Relaxed structures from a DFT study of the reaction InMe3 → InMe2* + Me* (dissociative adsorption) on bare RuO2(110)

They can include metastable forms and reference structures, such as a clean host or a free molecule. Learned potentials proposed many of the starting structures, and made any amorphous part.

A slab (C3H9InO72Ru36, net moment 9.3 μB), relaxed in r2SCAN+rVV10 with the first 36 atoms held:
121
Lattice="11.253 0 0 -4.1649 10.4539 0 0 0 25" pbc="T T F"
O 0 0 6
O 8.683 1.742 6
O 6.114 3.484 6
O 3.544 5.227 6
O 0.975 6.969 6
O -1.594 8.711 6
O 2.367 0.725 7.229
Ru 4.341 0.871 7.229
Ru 9.967 0.871 7.229
O 6.316 1.017 7.229
O -0.202 2.467 7.229
Ru 1.772 2.613 7.229
Ru 7.398 2.613 7.229
O 3.746 2.759 7.229
O 8.481 4.21 7.229
Ru -0.797 4.356 7.229
Ru 4.829 4.356 7.229
O 1.177 4.501 7.229
O 5.911 5.952 7.229
Ru 2.26 6.098 7.229
Ru 7.886 6.098 7.229
O -1.392 6.244 7.229
O 3.342 7.694 7.229
Ru -0.31 7.84 7.229
Ru 5.316 7.84 7.229
O 7.29 7.986 7.229
O 0.773 9.436 7.229
Ru -2.879 9.582 7.229
Ru 2.747 9.582 7.229
O 4.721 9.728 7.229
O 0 0 8.457
O 8.683 1.742 8.457
O 6.114 3.484 8.457
O 3.544 5.227 8.457
O 0.975 6.969 8.457
O -1.594 8.711 8.457
O 4.342 0.872 9.102
O 1.774 2.616 9.098
O -0.796 4.356 9.102
O 7.885 6.096 9.1
O 5.314 7.836 9.101
O 2.745 9.581 9.1
Ru 5.624 0.001 10.32
Ru 3.037 1.758 10.334
Ru 0.509 3.472 10.334
Ru -2.08 5.224 10.32
Ru 6.601 6.966 10.325
Ru 4.029 8.71 10.325
O 1.971 0.15 10.373
O 6.712 1.594 10.381
Ru 8.688 1.739 10.414
O -0.59 1.886 10.373
O 4.139 3.34 10.384
Ru 6.115 3.482 10.42
O 8.09 3.627 10.382
O 1.571 5.081 10.383
Ru 3.545 5.228 10.426
O 5.521 5.37 10.387
O -1.003 6.825 10.381
Ru 0.971 6.969 10.42
O 2.946 7.116 10.387
O 7.68 8.564 10.376
Ru -1.599 8.714 10.414
O 0.376 8.858 10.382
O 5.113 10.304 10.376
Ru 7.087 10.452 10.416
O 4.333 0.879 11.552
O 1.772 2.614 11.579
O -0.787 4.351 11.552
O 7.886 6.095 11.564
O 5.315 7.839 11.562
O 2.743 9.582 11.564
O 8.701 1.731 12.342
O 3.544 5.228 12.347
O -1.612 8.724 12.342
O 7.087 10.452 12.345
O 6.126 3.469 12.353
O 0.956 6.975 12.354
Ru 4.335 0.876 13.399
Ru -0.791 4.352 13.399
Ru 7.885 6.091 13.416
Ru 5.314 7.837 13.413
Ru 2.74 9.579 13.416
O 2.384 0.737 13.644
O 6.301 0.993 13.611
O -0.197 2.487 13.645
Ru 1.773 2.614 13.619
O 3.749 2.752 13.623
O 8.507 4.219 13.607
Ru 4.841 4.346 13.618
O 1.17 4.501 13.623
O 5.915 5.962 13.597
Ru 2.246 6.105 13.618
O -1.409 6.221 13.611
O 3.349 7.702 13.597
O 7.27 7.958 13.62
O 0.772 9.465 13.606
O 4.703 9.699 13.62
Ru 9.97 0.866 13.674
Ru 7.42 2.596 13.67
Ru -0.334 7.854 13.669
Ru -2.886 9.582 13.673
O 8.689 1.713 14.804
O 6.16 3.476 14.753
O 0.95 7.009 14.752
O -1.624 8.706 14.804
O 7.074 10.432 14.802
O 3.551 5.237 14.883
C 1.743 2.569 15.709
H 1.164 1.703 16.039
H 2.768 2.455 16.083
H 1.248 3.473 16.084
In 3.265 4.821 16.923
H 5.107 2.842 16.965
H 0.736 5.777 16.981
H 5.842 4.33 17.545
H 1.846 7.041 17.493
C 4.952 3.704 17.61
C 1.606 5.984 17.602
H 4.803 3.387 18.641
H 1.388 5.762 18.645

A slab (C3H9InO72Ru36, net moment 9.4 μB), relaxed in r2SCAN+rVV10 with the first 36 atoms held:
121
Lattice="11.253 0 0 -4.1649 10.4539 0 0 0 25" pbc="T T F"
O 0 0 6
O 8.683 1.742 6
O 6.114 3.484 6
O 3.544 5.227 6
O 0.975 6.969 6
O -1.594 8.711 6
O 2.367 0.725 7.229
Ru 4.341 0.871 7.229
Ru 9.967 0.871 7.229
O 6.316 1.017 7.229
O -0.202 2.467 7.229
Ru 1.772 2.613 7.229
Ru 7.398 2.613 7.229
O 3.746 2.759 7.229
O 8.481 4.21 7.229
Ru -0.797 4.356 7.229
Ru 4.829 4.356 7.229
O 1.177 4.501 7.229
O 5.911 5.952 7.229
Ru 2.26 6.098 7.229
Ru 7.886 6.098 7.229
O -1.392 6.244 7.229
O 3.342 7.694 7.229
Ru -0.31 7.84 7.229
Ru 5.316 7.84 7.229
O 7.29 7.986 7.229
O 0.773 9.436 7.229
Ru -2.879 9.582 7.229
Ru 2.747 9.582 7.229
O 4.721 9.728 7.229
O 0 0 8.457
O 8.683 1.742 8.457
O 6.114 3.484 8.457
O 3.544 5.227 8.457
O 0.975 6.969 8.457
O -1.594 8.711 8.457
O 4.347 0.878 9.099
O 1.777 2.62 9.099
O -0.803 4.366 9.105
O 7.884 6.104 9.112
O 5.327 7.842 9.106
O 2.757 9.588 9.101
Ru 5.634 0.002 10.314
Ru 3.063 1.749 10.325
Ru 0.487 3.489 10.318
Ru 9.156 5.239 10.341
Ru 4.059 8.699 10.338
Ru 0.008 0.005 10.416
O 1.983 0.152 10.372
O 6.715 1.599 10.381
Ru 8.689 1.746 10.412
O -0.59 1.892 10.373
O 4.142 3.346 10.392
Ru 6.119 3.49 10.416
O 8.09 3.634 10.378
O 1.569 5.086 10.379
Ru 3.544 5.235 10.414
O 5.519 5.379 10.381
O -1 6.828 10.387
Ru 0.978 6.975 10.409
Ru 6.589 6.982 10.358
O 2.953 7.12 10.366
O 7.687 8.569 10.388
Ru -1.59 8.717 10.413
O 0.383 8.863 10.366
O 5.124 10.309 10.387
O -0.8 4.355 11.55
O 2.756 9.58 11.548
O 4.348 0.87 11.558
O 1.774 2.616 11.56
O 7.863 6.1 11.616
O 5.309 7.832 11.592
O 0.029 0.018 12.343
O 8.703 1.759 12.344
O 6.142 3.5 12.339
O 3.541 5.27 12.343
O 0.998 6.999 12.334
O -1.575 8.728 12.338
Ru 4.363 0.877 13.41
Ru 1.783 2.624 13.413
Ru -0.772 4.362 13.397
Ru 2.766 9.6 13.393
O 3.747 2.749 13.534
Ru 7.924 6.123 13.501
O -1.364 6.233 13.53
O 2.404 0.76 13.623
O 6.326 1.02 13.592
O -0.171 2.497 13.622
Ru 7.433 2.624 13.638
O 8.527 4.232 13.597
Ru 4.799 4.341 13.573
O 1.178 4.497 13.605
Ru 5.33 7.877 13.645
O 7.292 7.998 13.624
O 0.81 9.47 13.625
O 4.724 9.744 13.574
Ru 9.991 0.881 13.651
Ru 2.254 6.132 13.68
O 3.351 7.745 13.667
Ru -0.289 7.852 13.654
Ru -2.861 9.592 13.653
O 5.92 5.966 13.793
O 0.028 0.015 14.766
O 8.707 1.764 14.761
O 3.495 5.225 14.763
O 0.956 6.969 14.806
O -1.566 8.71 14.782
O 6.134 3.472 14.853
H -2.516 6.872 15.479
C 5.272 8.038 15.728
H 4.917 9.038 15.986
In 6.317 5.208 16.073
H 9.083 5.241 16.124
C 8.343 6.04 16.079
H 4.562 7.306 16.123
H 6.269 7.929 16.165
H 8.272 6.512 17.065
H 3.932 4.891 17.23
C 4.924 4.956 17.67
H 5.16 4.033 18.199
H 4.979 5.798 18.356

A slab (C3H9InO72Ru36, net moment 9.4 μB), relaxed in r2SCAN+rVV10 with the first 36 atoms held:
121
Lattice="11.253 0 0 -4.1649 10.4539 0 0 0 25" pbc="T T F"
O 0 0 6
O 8.683 1.742 6
O 6.114 3.484 6
O 3.544 5.227 6
O 0.975 6.969 6
O -1.594 8.711 6
O 2.367 0.725 7.229
Ru 4.341 0.871 7.229
Ru 9.967 0.871 7.229
O 6.316 1.017 7.229
O -0.202 2.467 7.229
Ru 1.772 2.613 7.229
Ru 7.398 2.613 7.229
O 3.746 2.759 7.229
O 8.481 4.21 7.229
Ru -0.797 4.356 7.229
Ru 4.829 4.356 7.229
O 1.177 4.501 7.229
O 5.911 5.952 7.229
Ru 2.26 6.098 7.229
Ru 7.886 6.098 7.229
O -1.392 6.244 7.229
O 3.342 7.694 7.229
Ru -0.31 7.84 7.229
Ru 5.316 7.84 7.229
O 7.29 7.986 7.229
O 0.773 9.436 7.229
Ru -2.879 9.582 7.229
Ru 2.747 9.582 7.229
O 4.721 9.728 7.229
O 0 0 8.457
O 8.683 1.742 8.457
O 6.114 3.484 8.457
O 3.544 5.227 8.457
O 0.975 6.969 8.457
O -1.594 8.711 8.457
O 4.336 0.863 9.099
O 1.768 2.607 9.099
O -0.809 4.356 9.105
O 7.88 6.097 9.111
O 5.318 7.83 9.106
O 2.745 9.572 9.101
Ru 3.052 1.734 10.325
Ru 0.483 3.483 10.318
Ru 9.155 5.235 10.34
Ru 4.053 8.69 10.338
Ru 1.462 10.446 10.314
O 1.969 0.14 10.391
O 6.705 1.591 10.366
Ru 8.679 1.737 10.41
O -0.601 1.887 10.379
O 4.137 3.329 10.371
Ru 6.111 3.478 10.413
O 8.083 3.629 10.387
O 1.568 5.075 10.373
Ru 3.542 5.217 10.417
O 5.517 5.368 10.389
O -1.003 6.82 10.377
Ru 0.973 6.962 10.412
Ru 6.584 6.975 10.357
O 2.951 7.105 10.387
O 7.678 8.563 10.381
Ru -1.598 8.705 10.416
O 0.378 8.851 10.381
O 5.111 10.302 10.366
Ru 7.08 10.45 10.414
O 2.753 9.576 11.548
O 4.345 0.866 11.558
O 1.771 2.611 11.56
O -0.798 4.358 11.551
O 7.876 6.118 11.613
O 5.322 7.852 11.591
O 8.663 1.709 12.335
O 6.106 3.458 12.339
O 3.537 5.192 12.343
O 0.965 6.944 12.343
O -1.6 8.68 12.339
O 7.047 10.441 12.343
Ru 4.344 0.849 13.41
Ru 1.766 2.599 13.413
Ru -0.795 4.33 13.399
Ru 2.737 9.558 13.393
O 2.376 0.727 13.535
O 8.5 4.19 13.532
Ru 7.875 6.056 13.493
O 6.299 0.97 13.627
O -0.199 2.468 13.604
O 3.728 2.712 13.625
O 1.161 4.461 13.622
O 5.901 5.947 13.62
Ru 2.259 6.072 13.649
O -1.399 6.194 13.597
O 3.327 7.686 13.571
Ru -0.308 7.805 13.638
Ru 5.287 7.813 13.645
O 0.773 9.426 13.59
Ru -2.878 9.614 13.573
Ru 9.934 0.863 13.68
Ru 7.395 2.591 13.657
Ru 4.828 4.334 13.653
O 4.677 9.701 13.67
O 7.28 7.972 13.795
O -0.017 0.044 14.764
O 8.676 1.76 14.807
O 6.128 3.461 14.784
O 3.541 5.195 14.765
O 0.963 6.941 14.761
O -1.574 8.699 14.851
H 7.494 5.083 15.477
C 5.111 7.792 15.726
H 4.052 7.752 15.986
H -2.122 5.338 16.146
C 8.115 5.733 16.111
In -3.115 7.914 16.102
H 5.53 8.72 16.127
H 5.582 6.903 16.156
H 7.642 5.582 17.087
H 7.051 10.008 17.396
C -3.337 9.391 17.627
H -2.441 10.008 17.611
H -3.454 8.926 18.604

A slab (C3H9InO72Ru36, net moment 9.3 μB), relaxed in r2SCAN+rVV10 with the first 36 atoms held:
121
Lattice="11.253 0 0 -4.1649 10.4539 0 0 0 25" pbc="T T F"
O 0 0 6
O 8.683 1.742 6
O 6.114 3.484 6
O 3.544 5.227 6
O 0.975 6.969 6
O -1.594 8.711 6
O 2.367 0.725 7.229
Ru 4.341 0.871 7.229
Ru 9.967 0.871 7.229
O 6.316 1.017 7.229
O -0.202 2.467 7.229
Ru 1.772 2.613 7.229
Ru 7.398 2.613 7.229
O 3.746 2.759 7.229
O 8.481 4.21 7.229
Ru -0.797 4.356 7.229
Ru 4.829 4.356 7.229
O 1.177 4.501 7.229
O 5.911 5.952 7.229
Ru 2.26 6.098 7.229
Ru 7.886 6.098 7.229
O -1.392 6.244 7.229
O 3.342 7.694 7.229
Ru -0.31 7.84 7.229
Ru 5.316 7.84 7.229
O 7.29 7.986 7.229
O 0.773 9.436 7.229
Ru -2.879 9.582 7.229
Ru 2.747 9.582 7.229
O 4.721 9.728 7.229
O 0 0 8.457
O 8.683 1.742 8.457
O 6.114 3.484 8.457
O 3.544 5.227 8.457
O 0.975 6.969 8.457
O -1.594 8.711 8.457
O 4.351 0.877 9.1
O 1.779 2.621 9.097
O -0.793 4.362 9.099
O 7.88 6.108 9.106
O 5.314 7.844 9.111
O 2.757 9.583 9.108
Ru 5.629 0.003 10.319
Ru 3.042 1.762 10.333
Ru 0.515 3.476 10.334
Ru -2.079 5.229 10.31
Ru 6.589 6.979 10.348
Ru 0.005 0.005 10.416
O 1.976 0.154 10.365
O 6.716 1.599 10.388
Ru 8.691 1.746 10.415
O -0.586 1.893 10.368
O 4.144 3.344 10.384
Ru 6.119 3.488 10.416
O 8.093 3.632 10.372
O 1.575 5.087 10.387
Ru 3.55 5.233 10.419
O 5.522 5.377 10.382
O -1.001 6.83 10.375
Ru 0.975 6.978 10.408
O 2.951 7.121 10.384
O 7.682 8.57 10.389
Ru -1.594 8.719 10.408
Ru 4.042 8.709 10.351
O 0.38 8.864 10.365
O 5.119 10.309 10.391
O -0.786 4.353 11.547
O 7.886 6.094 11.549
O 4.334 0.879 11.555
O 1.776 2.611 11.571
O 5.301 7.835 11.628
O 2.742 9.573 11.571
O 0.02 0.021 12.341
O 8.708 1.759 12.343
O 3.568 5.247 12.34
O 0.965 7.009 12.335
O -1.573 8.747 12.332
O 6.136 3.497 12.352
Ru 4.344 0.901 13.401
Ru -0.785 4.359 13.395
Ru 7.913 6.102 13.396
Ru 2.75 9.622 13.421
Ru 5.359 7.867 13.532
O 7.323 7.972 13.528
O 6.313 1.021 13.592
Ru 1.788 2.625 13.647
O 3.76 2.777 13.621
O 8.515 4.235 13.617
Ru 4.865 4.367 13.629
O 1.174 4.496 13.56
O 5.96 5.974 13.605
Ru 2.215 6.077 13.562
O -1.39 6.235 13.594
O 0.786 9.49 13.644
Ru -2.856 9.595 13.647
O 4.708 9.738 13.602
O 2.397 0.756 13.67
Ru 9.98 0.887 13.657
O -0.182 2.498 13.653
Ru 7.426 2.62 13.672
Ru -0.317 7.868 13.682
O 3.335 7.732 13.78
O 8.692 1.736 14.793
O 6.156 3.498 14.765
O 0.928 6.982 14.766
O -1.606 8.702 14.806
O -4.158 10.435 14.772
O 3.568 5.259 14.856
H 6.234 8.647 15.456
C 1.774 2.672 15.721
In 3.711 7.016 15.995
C 5.757 7.841 16.029
H 1.298 1.75 16.06
H 2.8 2.741 16.085
H 1.205 3.541 16.055
H 6.47 7.028 16.167
H 5.606 8.35 16.988
H 1.634 8.082 17.324
H 1.641 6.325 17.534
C 2.26 7.219 17.544
H 2.744 7.341 18.511

A slab (C3H9InO72Ru36, net moment 9.3 μB), relaxed in r2SCAN+rVV10 with the first 36 atoms held:
121
Lattice="11.253 0 0 -4.1649 10.4539 0 0 0 25" pbc="T T F"
O 0 0 6
O 8.683 1.742 6
O 6.114 3.484 6
O 3.544 5.227 6
O 0.975 6.969 6
O -1.594 8.711 6
O 2.367 0.725 7.229
Ru 4.341 0.871 7.229
Ru 9.967 0.871 7.229
O 6.316 1.017 7.229
O -0.202 2.467 7.229
Ru 1.772 2.613 7.229
Ru 7.398 2.613 7.229
O 3.746 2.759 7.229
O 8.481 4.21 7.229
Ru -0.797 4.356 7.229
Ru 4.829 4.356 7.229
O 1.177 4.501 7.229
O 5.911 5.952 7.229
Ru 2.26 6.098 7.229
Ru 7.886 6.098 7.229
O -1.392 6.244 7.229
O 3.342 7.694 7.229
Ru -0.31 7.84 7.229
Ru 5.316 7.84 7.229
O 7.29 7.986 7.229
O 0.773 9.436 7.229
Ru -2.879 9.582 7.229
Ru 2.747 9.582 7.229
O 4.721 9.728 7.229
O 0 0 8.457
O 8.683 1.742 8.457
O 6.114 3.484 8.457
O 3.544 5.227 8.457
O 0.975 6.969 8.457
O -1.594 8.711 8.457
O 4.349 0.875 9.1
O 1.778 2.619 9.097
O -0.794 4.36 9.099
O 7.878 6.106 9.105
O 5.313 7.842 9.11
O 2.756 9.581 9.107
Ru 5.628 0.003 10.318
Ru 3.041 1.761 10.333
Ru 0.514 3.475 10.334
Ru -2.08 5.228 10.31
Ru 6.588 6.977 10.348
Ru 0.003 0.003 10.414
O 1.975 0.153 10.367
O 6.715 1.597 10.386
Ru 8.69 1.744 10.414
O -0.588 1.891 10.37
O 4.143 3.342 10.383
Ru 6.118 3.487 10.417
O 8.092 3.631 10.375
O 1.574 5.085 10.386
Ru 3.549 5.231 10.421
O 5.521 5.376 10.385
O -1.002 6.828 10.373
Ru 0.974 6.976 10.409
O 2.95 7.119 10.387
O 7.681 8.568 10.386
Ru -1.595 8.717 10.408
Ru 4.041 8.707 10.351
O 0.38 8.862 10.368
O 5.117 10.308 10.389
O -0.785 4.355 11.547
O 7.886 6.094 11.548
O 4.336 0.881 11.554
O 1.778 2.616 11.571
O 5.301 7.834 11.628
O 2.742 9.573 11.57
O 0.013 0.012 12.338
O 8.702 1.752 12.342
O 3.562 5.239 12.343
O 0.961 7 12.337
O -1.576 8.739 12.331
O 6.13 3.491 12.354
Ru 4.342 0.898 13.401
Ru -0.787 4.356 13.394
Ru 7.912 6.1 13.396
Ru 2.749 9.621 13.42
Ru 5.358 7.864 13.531
O 7.321 7.969 13.533
O 2.394 0.75 13.642
O 6.312 1.019 13.597
O -0.186 2.493 13.626
Ru 1.784 2.617 13.648
O 3.756 2.772 13.648
O 8.514 4.232 13.61
Ru 4.864 4.365 13.633
O 1.172 4.49 13.59
O 5.959 5.971 13.6
Ru 2.213 6.074 13.567
O -1.391 6.233 13.601
O 0.784 9.488 13.638
Ru -2.857 9.593 13.643
O 4.707 9.735 13.607
Ru 9.979 0.885 13.654
Ru 7.426 2.618 13.673
Ru -0.319 7.867 13.682
O 3.333 7.73 13.773
O 8.697 1.739 14.792
O 6.162 3.501 14.767
O 0.93 6.989 14.768
O -1.605 8.708 14.805
O -4.151 10.445 14.768
O 3.577 5.271 14.861
H 6.241 8.655 15.456
C 1.771 2.638 15.723
H 2.35 3.508 16.035
In 3.711 7.032 15.995
C 5.759 7.851 16.029
H 2.224 1.718 16.095
H 0.74 2.706 16.076
H 6.468 7.035 16.171
H 5.606 8.361 16.987
H 1.613 8.068 17.312
H 1.66 6.314 17.545
C 2.259 7.223 17.543
H 2.741 7.369 18.508

A slab (C3H9InO72Ru36, net moment 9.4 μB), relaxed in r2SCAN+rVV10 with the first 36 atoms held:
121
Lattice="11.253 0 0 -4.1649 10.4539 0 0 0 25" pbc="T T F"
O 0 0 6
O 8.683 1.742 6
O 6.114 3.484 6
O 3.544 5.227 6
O 0.975 6.969 6
O -1.594 8.711 6
O 2.367 0.725 7.229
Ru 4.341 0.871 7.229
Ru 9.967 0.871 7.229
O 6.316 1.017 7.229
O -0.202 2.467 7.229
Ru 1.772 2.613 7.229
Ru 7.398 2.613 7.229
O 3.746 2.759 7.229
O 8.481 4.21 7.229
Ru -0.797 4.356 7.229
Ru 4.829 4.356 7.229
O 1.177 4.501 7.229
O 5.911 5.952 7.229
Ru 2.26 6.098 7.229
Ru 7.886 6.098 7.229
O -1.392 6.244 7.229
O 3.342 7.694 7.229
Ru -0.31 7.84 7.229
Ru 5.316 7.84 7.229
O 7.29 7.986 7.229
O 0.773 9.436 7.229
Ru -2.879 9.582 7.229
Ru 2.747 9.582 7.229
O 4.721 9.728 7.229
O 0 0 8.457
O 8.683 1.742 8.457
O 6.114 3.484 8.457
O 3.544 5.227 8.457
O 0.975 6.969 8.457
O -1.594 8.711 8.457
O 4.336 0.863 9.099
O 1.762 2.608 9.101
O -0.807 4.353 9.106
O 7.888 6.092 9.111
O 5.321 7.83 9.105
O 2.742 9.576 9.099
Ru 3.049 1.739 10.315
Ru 0.459 3.496 10.339
Ru 6.615 6.957 10.34
Ru 4.031 8.706 10.318
Ru 1.455 10.446 10.325
O 1.968 0.142 10.382
O 6.701 1.59 10.371
Ru 8.675 1.737 10.416
O -0.606 1.886 10.387
O 4.136 3.332 10.366
Ru 6.109 3.478 10.413
O 8.085 3.627 10.388
O 1.565 5.075 10.367
Ru -2.07 5.213 10.357
Ru 3.541 5.22 10.409
O 5.519 5.367 10.387
O -1 6.816 10.381
Ru 0.974 6.96 10.415
O 2.95 7.109 10.379
O 7.682 8.561 10.378
Ru -1.6 8.705 10.416
O 0.377 8.85 10.392
O 5.108 10.304 10.373
Ru 7.082 10.45 10.413
O 1.763 2.616 11.548
O 5.318 7.841 11.55
O 4.336 0.871 11.558
O -0.79 4.364 11.592
O 7.909 6.095 11.613
O 2.745 9.579 11.56
O 8.653 1.723 12.342
O 6.094 3.466 12.338
O 3.522 5.194 12.333
O 0.978 6.925 12.344
O -1.622 8.693 12.339
O 7.066 10.437 12.345
Ru 4.321 0.864 13.411
Ru 1.752 2.594 13.393
Ru 5.291 7.833 13.397
Ru 2.735 9.571 13.413
O 5.884 5.962 13.528
Ru 7.848 6.072 13.495
O 0.77 9.445 13.536
O 2.357 0.72 13.59
O 6.279 0.981 13.625
O -0.206 2.452 13.575
O 3.709 2.724 13.627
O 8.481 4.199 13.624
Ru -0.811 4.319 13.647
O 3.341 7.698 13.604
Ru -0.283 7.852 13.576
O 7.246 7.963 13.594
Ru -2.914 9.57 13.634
O 4.688 9.699 13.622
Ru 9.943 0.862 13.653
Ru 7.38 2.603 13.655
Ru 4.809 4.342 13.655
O 1.169 4.45 13.669
Ru 2.266 6.062 13.679
O -1.404 6.229 13.792
O 8.653 1.729 14.771
O 6.087 3.485 14.782
O 3.566 5.226 14.808
O 1.023 6.97 14.759
O 7.062 10.433 14.758
O -1.615 8.72 14.854
H 7.05 5.348 15.475
C -0.756 4.16 15.729
H -0.403 3.161 15.99
H -0.046 4.894 16.124
C 7.428 6.168 16.102
In -1.807 7.004 16.096
H 6.685 6.964 16.142
H 9.499 4.273 16.163
H 7.479 5.678 17.08
H 0.593 7.367 17.195
C -0.38 7.243 17.664
H -0.634 8.129 18.244
H -0.378 6.367 18.31

A slab (C3H9InO72Ru36, net moment 8.6 μB), relaxed in r2SCAN+rVV10 with the first 36 atoms held:
121
Lattice="11.253 0 0 -4.1649 10.4539 0 0 0 25" pbc="T T F"
O 0 0 6
O 8.683 1.742 6
O 6.114 3.484 6
O 3.544 5.227 6
O 0.975 6.969 6
O -1.594 8.711 6
O 2.367 0.725 7.229
Ru 4.341 0.871 7.229
Ru 9.968 0.871 7.229
O 6.316 1.017 7.229
O -0.202 2.468 7.229
Ru 1.772 2.613 7.229
Ru 7.398 2.613 7.229
O 3.746 2.759 7.229
O 8.481 4.21 7.229
Ru -0.797 4.356 7.229
Ru 4.829 4.356 7.229
O 1.177 4.501 7.229
O 5.911 5.952 7.229
Ru 2.26 6.098 7.229
Ru 7.886 6.098 7.229
O -1.392 6.244 7.229
O 3.342 7.694 7.229
Ru -0.31 7.84 7.229
Ru 5.316 7.84 7.229
O 7.29 7.986 7.229
O 0.773 9.436 7.229
Ru -2.879 9.582 7.229
Ru 2.747 9.582 7.229
O 4.721 9.728 7.229
O 0 0 8.457
O 8.683 1.742 8.457
O 6.114 3.484 8.457
O 3.544 5.227 8.457
O 0.975 6.969 8.457
O -1.594 8.711 8.457
O 4.345 0.859 9.104
O 1.77 2.608 9.098
O -0.801 4.351 9.098
O 7.873 6.097 9.104
O 5.308 7.836 9.106
O 2.746 9.573 9.106
Ru 3.061 1.736 10.314
Ru 0.482 3.477 10.323
Ru 9.164 5.228 10.314
Ru 6.569 6.984 10.344
Ru 1.487 10.429 10.344
O 1.975 0.141 10.376
O 6.708 1.589 10.369
Ru 8.676 1.737 10.405
O -0.599 1.883 10.385
O 4.139 3.334 10.38
Ru 6.113 3.477 10.42
O 8.084 3.629 10.376
O 1.564 5.072 10.37
Ru 3.538 5.221 10.421
O 5.511 5.369 10.397
O -1.004 6.82 10.379
Ru 0.972 6.96 10.42
O 2.946 7.111 10.383
O 7.677 8.561 10.37
Ru -1.601 8.707 10.42
Ru 4.028 8.706 10.356
O 0.379 8.848 10.396
O 5.11 10.301 10.371
Ru 7.087 10.445 10.404
O 4.347 0.864 11.546
O 7.878 6.101 11.547
O 1.776 2.611 11.555
O -0.801 4.358 11.555
O 5.309 7.857 11.605
O 2.765 9.582 11.604
O 8.643 1.727 12.323
O 3.52 5.212 12.346
O 0.97 6.94 12.345
O 7.089 10.41 12.322
O 6.109 3.449 12.36
O -1.626 8.693 12.361
Ru 4.322 0.849 13.391
Ru 1.776 2.599 13.408
Ru -0.812 4.353 13.408
Ru 7.874 6.072 13.392
Ru 10.005 0.925 13.507
O -0.19 2.485 13.488
O 5.913 5.924 13.548
O 0.746 9.426 13.543
O 2.355 0.721 13.603
O 6.274 0.992 13.638
O 3.724 2.717 13.619
O 8.482 4.196 13.604
O 1.148 4.46 13.631
O -1.423 6.206 13.62
Ru 5.307 7.788 13.639
O 7.283 7.938 13.635
Ru 2.7 9.555 13.639
Ru 7.376 2.587 13.663
Ru 4.812 4.336 13.655
Ru 2.248 6.083 13.678
O 3.336 7.685 13.693
Ru -0.321 7.816 13.655
Ru -2.895 9.552 13.66
O 4.712 9.717 13.909
O 6.098 3.48 14.772
O 3.524 5.197 14.787
O 0.955 6.94 14.791
O -1.593 8.694 14.769
O 11.222 0.039 14.876
O 8.731 1.726 14.876
C 5.474 7.553 15.73
C 2.411 9.617 15.727
H 5.643 6.49 15.91
H 1.348 9.441 15.9
In 5.19 10.411 15.984
H 6.798 0.162 16.127
H 6.352 8.087 16.113
H 4.568 7.81 16.285
H 2.942 8.833 16.27
C 5.13 10.305 18.102
H 4.344 9.61 18.388
H 9.082 0.842 18.497
H 6.095 9.952 18.458

A slab (C3H9InO72Ru36, net moment 8.9 μB), relaxed in r2SCAN+rVV10 with the first 36 atoms held:
121
Lattice="11.253 0 0 -4.1649 10.4539 0 0 0 25" pbc="T T F"
O 0 0 6
O 8.683 1.742 6
O 6.114 3.484 6
O 3.544 5.227 6
O 0.975 6.969 6
O -1.594 8.711 6
O 2.367 0.725 7.229
Ru 4.341 0.871 7.229
Ru 9.968 0.871 7.229
O 6.316 1.017 7.229
O -0.202 2.468 7.229
Ru 1.772 2.613 7.229
Ru 7.398 2.613 7.229
O 3.747 2.759 7.229
O 8.481 4.21 7.229
Ru -0.797 4.356 7.229
Ru 4.829 4.356 7.229
O 1.177 4.501 7.229
O 5.911 5.952 7.229
Ru 2.26 6.098 7.229
Ru 7.886 6.098 7.229
O -1.392 6.244 7.229
O 3.342 7.694 7.229
Ru -0.31 7.84 7.229
Ru 5.316 7.84 7.229
O 7.291 7.986 7.229
O 0.773 9.436 7.229
Ru -2.879 9.582 7.229
Ru 2.747 9.582 7.229
O 4.721 9.728 7.229
O 0 0 8.457
O 8.683 1.742 8.457
O 6.114 3.484 8.457
O 3.544 5.227 8.457
O 0.975 6.969 8.457
O -1.594 8.711 8.457
O 4.351 0.878 9.102
O 1.777 2.616 9.102
O -0.796 4.358 9.1
O 7.88 6.106 9.107
O 5.316 7.846 9.111
O 2.758 9.584 9.109
Ru 5.633 0.003 10.328
Ru 3.062 1.744 10.326
Ru 0.491 3.489 10.327
Ru -2.083 5.227 10.319
Ru 6.589 6.98 10.348
Ru 0.007 0.004 10.412
O 1.981 0.148 10.371
O 6.714 1.601 10.398
Ru 8.688 1.746 10.427
O -0.59 1.892 10.38
O 4.143 3.341 10.383
Ru 6.115 3.49 10.415
O 8.089 3.632 10.382
O 1.571 5.087 10.386
Ru 3.548 5.231 10.412
O 5.518 5.378 10.379
O -0.999 6.825 10.373
Ru 0.976 6.976 10.406
O 2.951 7.119 10.381
O 7.685 8.569 10.39
Ru -1.59 8.714 10.408
Ru 4.044 8.709 10.351
O 0.384 8.862 10.365
O 5.121 10.31 10.399
O 4.346 0.875 11.57
O 1.775 2.613 11.561
O -0.797 4.357 11.561
O 7.883 6.095 11.552
O 5.305 7.837 11.626
O 2.746 9.573 11.569
O 0.041 0.004 12.346
O 8.703 1.765 12.349
O 3.564 5.242 12.329
O 0.968 7.009 12.336
O -1.558 8.73 12.331
O 6.104 3.518 12.364
Ru 4.354 0.903 13.424
Ru 1.787 2.617 13.414
Ru -0.794 4.364 13.416
Ru 7.908 6.105 13.401
Ru 2.756 9.626 13.421
O 1.171 4.485 13.541
Ru 5.365 7.875 13.528
O 7.333 7.973 13.54
O 2.403 0.759 13.634
Ru 10.018 0.867 13.59
O 6.33 1.036 13.576
O -0.178 2.487 13.604
Ru 7.39 2.651 13.603
O 3.739 2.778 13.622
O 8.496 4.23 13.606
O 5.954 5.985 13.618
Ru 2.217 6.074 13.561
O -1.394 6.237 13.61
O 4.721 9.76 13.583
Ru 4.833 4.395 13.665
Ru -0.305 7.865 13.682
O 0.798 9.493 13.654
Ru -2.833 9.581 13.661
O 3.337 7.731 13.764
O 6.091 3.521 14.755
O 0.931 6.965 14.777
O -1.578 8.714 14.821
O -4.107 10.422 14.764
O 8.71 1.763 14.897
O 3.547 5.254 14.91
H 6.247 8.646 15.467
H 7.72 0.218 15.875
In 3.684 7.067 15.968
C 5.75 7.852 16.04
C 8.298 1.137 16.086
H 6.445 7.023 16.179
H 9.177 0.858 16.674
H 7.658 1.816 16.654
H 5.602 8.355 17.003
H 1.632 8.242 17.241
C 2.256 7.394 17.522
H 1.625 6.51 17.589
H 2.751 7.587 18.472
